- Li8SrCdB4O12 (P2/m): SCAN (remark: doubtful: it includes the strain energy of another functional's geometry) formation energy from the elements -2.50 eV atom⁻¹
- TaVO5 (C2/m): GGA-PBE calculated minimum direct energy gap 1.190 eV